First-principles data

r²SCAN predicts that a cubic perovskite SrTaO₃(210) slab has a surface energy γ of 1.17 J m⁻².

r²SCAN predicts that an orthorhombic ThMo₂O₈(011) slab in P2₁2₁2₁ has a surface energy γ of 0.56 J m⁻².

r²SCAN predicts that a monoclinic Os₂Ga₅Si(201) slab in C2/m has a surface energy γ of 1.06 J m⁻².

r²SCAN gives a ThCr2Si2-type BaZn₂P₂(001) slab a surface energy γ of 0.59 J m⁻².

r²SCAN predicts that an orthorhombic MnFe₂Si₃(151) slab in Cmmm has a surface energy γ of 1.77 J m⁻².

r2SCAN+rVV10 gives the (101̄4) facet of nordenskiöldine (CaSn(BO₃)₂) a surface energy γ of 1.11 J m⁻².

r²SCAN predicts that a trigonal Mg₄Nb₂O₉(0001) slab in P3̄c1 has a surface energy γ of 1.21 J m⁻².

r²SCAN gives an orthorhombic BaFeO₄(110) slab in Pnma a surface energy γ of 0.42 J m⁻².

r2SCAN+rVV10 predicts that the (102) surface of CuZn2AlSe4 in I-42m has a surface energy γ of 0.62 J m⁻².

r2SCAN+rVV10 gives a triclinic Pb₆Y₂HfSn₂Te₁₃(11̄0) slab in P1̄ a surface energy γ of 0.36 J m⁻².

r²SCAN gives a chalcopyrite BeCN₂(102) slab a surface energy γ of 2.03 J m⁻².

r²SCAN predicts that the (20-1) surface of Li4Sr2LuAlSiN6 in Cm (remark: may be polar) has a surface energy γ of 0.97 J m⁻².

r²SCAN gives a trigonal Hf₂Ru₅Ga₂(112̄1) slab in P3̄m1 a surface energy γ of 2.29 J m⁻².

r²SCAN gives an Aurivillius-phase SrBi₂Ta₂O₉(111) slab in Cmc2₁ a surface energy γ of 0.99 J m⁻².

r²SCAN gives a triclinic Bi₁₁PtTa₃MoO₂₈(001) slab in P1 a surface energy γ of 0.62 J m⁻².

r²SCAN predicts that an orthorhombic ScNi(102) slab in Pnma (spin-restricted) has a surface energy γ of 1.55 J m⁻².